DFT results

Formula & System & Method & on-site force constant along the stiffest axis (all other atoms fixed) [eV/Å²] & on-site IFC (intermediate axis, other atoms fixed) [eV/Å²] & Smallest eigenvalue of the on-site force-constant matrix with all other atoms held fixed [eV/Å²] \\
\hline
wurtzite GaN & P_N-Be_i pair, charge +2, Cs symmetry, atom: the defect's Be, with 3 N and 6 Ga as neighbours & r2SCAN & 16.0 & 15.3 & 6.69 \\